Computed values

At the r²SCAN with half a core hole level, an O atom (neighbours Ga at 1.89 Å (which has 4 O), Ga at 1.90 Å (5 O), Zn at 2.01 Å (4 O), Zn at 2.45 Å (5 O)) in amorphous Ga-Zn oxide (Ga:Zn = 1:2) (defect-free, quenched sample 1, 1 eV broadening, energy scale calibrated to ZnO's measured peak) (remark: such values missed their lab check; a learned potential made the glass) shows an O K-edge XANES onset energy at σ = 0.25 Mb of 532.45 eV, a centre of gravity of the oxygen K-edge X-ray absorption spectrum over 528–548 eV of 539.14 eV, an O K-edge NEXAFS peak position (1st of 3) of 534.9 eV, an O K-edge NEXAFS peak energy (2nd peak out of 3) of 540.4 eV and an energy of the 3rd of 3 absorption maxima at the oxygen K edge of 544.8 eV.
At the B3LYP-D4/C-PCM level, the intermediate in the aqueous cleavage of the Si-H bond of Si(OH)3-H by water (helped by H3PO4) (3 further explicit waters, etchant at 1 mol/L, associative path; at this point: adduct) shows a length of the Si–H bond to the leaving group of 1.469 Å.
At the r²SCAN+rVV10 level, the reaction O-H* + AlMe3 → O-AlMe2* + CH4 (first ligand exchange) on hydroxylated monoclinic HfO2(-111), with 2.3 terminal OH, 2.3 bridging OH and 2.3 H2O per nm² (1.31 nm² cell) (remark: this method missed its lab check on barriers; other bonds change too) shows an activation barrier from the adsorbed state of 0.52 eV.
At the DD-r²SCAN level, an Y-for-Ca substitution in cubic CaF2 in No. 225 (net spin 1 μB at charge 0 and 0 μB at charge -1, in a metastable form at charge -1) (remark: one charge is never the lowest (negative U)) shows an acceptor ionization energy (0/−) of 12.17 eV and a trap depth E_c − E_t (0/−) of 0.59 eV.
At the r²SCAN-D4//ωB97X-D3(BJ) level, the gas-phase abstraction Cu(Me-amd) + Cl → Cu(CH3NC(CH2)NCH3) + HCl (Me-amd: N,N'-dimethylacetamidinate) (remark: the same calculation in ωB97M-V missed its lab check on transition metals' reaction enthalpies) shows an enthalpy change of the reaction at 298 K of -50.0 kJ mol⁻¹.
At the DD-PBE0 on HSE06 geometries level, a Sn-for-In substitution paired with a P monovacancy in InP (charge +1, spin 1/2, about Cs symmetry, nucleus: Sn with 3 P at 2.61 Å, part of the defect, 3.85 Å from the atom with the most spin) (remark: this charge is never the stable one; the isotropic part lacks core polarization) shows an isotropic ¹¹⁹Sn hyperfine coupling constant A_iso of -4850 MHz and an axial component b of the tin-119 hyperfine tensor (A∥ = A_iso + 2b) of -41.6 MHz.
At the r²SCAN ΔSCF level, a Li-for-Ga substitution paired with a Zr-for-Ga substitution in monoclinic Ga2O3 (charge -1, on the Ga site with 6 O at 1.94 to 2.07 Å, atom: O with 1 Ga at 1.81 Å, 1 Zr at 1.94 Å and 1 Li at 2.14 Å, 1.9 Å from the defect) (remark: such values missed their lab check) shows an O 1s binding energy shift with respect to the corresponding site in the pristine bulk of -0.72 eV, a ΔE_B(O 1s) relative to the perfect-crystal O site average of -0.94 eV, an initial-state contribution to the O 1s core-level shift relative to the same site in the perfect crystal of -0.65 eV and a final-state term of the O 1s CLS (referenced to the equivalent site in the defect-free bulk) of -0.07 eV.
According to r²SCAN+rVV10, a surface Ir atom (bonded to 9 Ir, and to C and Al of the adsorbate; 0.2 Å above the adsorbate-free surface's top heavy atom) beside the adsorbed product of the step AlHMe2 → AlMe2* + H* on pristine Ir(111) (coverage 0.98 per nm²) (remark: the product may have lower forms) has a length of the shortest iridium–iridium bond of 2.70 Å, a longest Ir–Ir bond length of 2.84 Å, an Ir–C bond length to the adsorbate of 2.16 Å and an Ir–Al bond length to the adsorbate of 2.61 Å.
At the r2SCAN level, Sn on Zn's site next to interstitial H in wurtzite ZnO in P63mc (in its lowest form at each charge) (remark: not checked against measurements) shows a minimum principal component of the elastic dipole tensor, charge state +1, Fermi level at the valence band maximum (positive for expansion) of 11.7 eV, a middle eigenvalue of the elastic dipole tensor, charge state +1, E_F at the valence band maximum (positive for lattice expansion) of 13.0 eV and a highest principal component of the elastic dipole tensor, P_max (charge state +1, Fermi level at the valence band maximum, positive for expansion of the host) of 17.5 eV.
According to HSE06, an O-for-N substitution paired with a Sc-for-Al substitution in AlN (in its lowest form at each charge) (remark: not checked against measurements) has a (+1/0) charge transition level above the VBM at -1.5% hydrostatic volume change of 4.842 eV, a (+1/0) charge transition level above the VBM at +1.5% hydrostatic volume change of 4.762 eV, an ε(+1/0) − E_VBM at -2% biaxial (001) strain of 4.966 eV, an ε(+1/0) − E_VBM at +2% biaxial (001) strain of 4.598 eV, a CTL (+1/0) from the valence band edge at -1% strain, [100] uniaxial loading, most favourable orientation of 4.851 eV and a CTL (+1/0) from the valence band edge at +1% strain, [100] uniaxial loading, most favourable orientation of 4.768 eV.
At the ωB97M-V/SMD//B3LYP-D4 level, HF2⁻-induced splitting of Si(OSiH3)F2-OSiH3 (SiO2 model cluster) at its Si–O bond under aqueous conditions (no further explicit waters, etchant at 1 mol/L, associative path) (remark: this method missed its lab check; the change with temperature is unreliable; with so few waters the barrier may be far off) shows an overall free-energy barrier ΔG‡ (80 °C, largest climb from the reactants or any earlier minimum) of 69.1 kJ mol⁻¹ and a log10 of the reaction rate per bond in 1/s from the Eyring equation at 80 °C with 1 M etchant of 2.7.
At the PBEsol on HSE06 geometries level, a Hf-for-Al substitution paired with the H interstitial in theta-Al2O3 (charge +1, spin 1/2, on the Al site with 6 O at a mean 1.93 Å, about Cs symmetry, nucleus: Al with 6 O at 1.82 to 2.02 Å, 4.09 Å from the atom with the most spin, mean of 2 alike) (remark: this charge is never the stable one; the isotropic part lacks core polarization) shows an isotropic hyperfine parameter a for ²⁷Al of 54.1 MHz and a ²⁷Al dipolar hyperfine coupling b (A_∥ = a_iso + 2b) of 1.87 MHz.
According to r²SCAN molecular dynamics, the recoil ejection of TiF from the surface of F/TiN(100) at a coverage of 8.4 atoms/nm² on the initially bare surface (kick along the outward normal to the group TiF as a whole, which has 5 Ti-N bonds to the surface and whose Ti lies 1.77 Å below the highest atom, 0.71 nm² cell at 0 K) (remark: not checked against measurements) has an estimated kinetic energy of outward center-of-mass motion of escaped TiF for a recoil of 10.97 eV of 0.87 eV and an estimated kinetic energy of outward center-of-mass motion of escaped TiF for a recoil of 11.85 eV of 2.15 eV.
At the RPBE//rev-vdW-DF2 level, HCOOH* → HCO* + OH* on CO-precovered Ru(10-15) (8.9 CO/nm²) (1.35 nm² cell) (remark: the layer rearranges into a higher form than its reference, and a lower one may exist; the barrier may be too high, as the path starts above the reactants' lowest state; the search may have missed a lower arrangement of the layer) shows a reverse activation barrier from the separately adsorbed products of 1.18 eV.
At the HSE06 + one-dimensional multiphonon theory level, F on O's site next to a vacancy of In in bixbyite In2O3 in Ia-3 (on the In site with 6 O neighbours at a mean 2.19 Å, net spin 2 μB at charge +2 and 1 μB at charge +1) (remark: the same atoms are lower as another defect; the carrier changes its orbital on the way; the host also self-traps holes; from an extrapolated curve; the repulsion is overstated; such values missed their lab check badly, and real capture can be far faster) shows a σ_p(T = 300 K) for direct multiphonon capture of a hole at a defect of charge +1 of 1.1e-21 cm², a σ_p(T = 150 K) for direct multiphonon capture of a hole at a defect of charge +1 of 1.8e-23 cm², a σ_p(T = 450 K) for direct multiphonon capture of a hole at a defect of charge +1 of 7.5e-21 cm², a C_p (300 K, direct multiphonon capture, defect charge q = +1 before capture) of 5.8e-15 cm³/s and an E_a of the hole-capture cross-section σ_p(T) around 300 K (initial charge state q = +1) of 0.13 eV.
According to PBEsol ΔSCF on r²SCAN geometries, a Cl-for-O substitution paired with a Mg-for-Zr substitution in monoclinic ZrO2 in No. 14 (charge +3, on the O site with 3 Zr at 2.05 to 2.16 Å, atom: Mg with 5 O at 1.94 to 2.18 Å and 1 Cl at 2.44 Å, part of the defect) (remark: such values missed their lab check, which had only other elements; the frozen core may make Mg's shifts 10 to 20% too large) has a Mg 2p core-level binding energy shift relative to substitutional Mg on the Zr site in charge state -2 of 0.89 eV.